First-principles data

Q: What does HSE give for Cu substituting for In, with extra H, close to the interface of amorphous Al2O3 with bixbyite-type In2O3(001) (3.7 Å past interface 1 into the bixbyite In2O3) (remark: one site in one model; this method missed its lab check)?
A: The ε(+1/0) above E_V of bixbyite In2O3 is 0.99 eV.

Task: estimate the PBEsol on r²SCAN+rVV10 geometries result for a free-standing (-111) slab of monoclinic (P21/c) ZrO2 with 8 cation layers (clean surface) (remark: not checked against measurements).
Answer: γ_surf (mean of both faces) 1.08 J m-2, energy with respect to the bulk monoclinic (P21/c) phase 187.0 meV per cation and abs. face-to-face vacuum-level offset 0.00 eV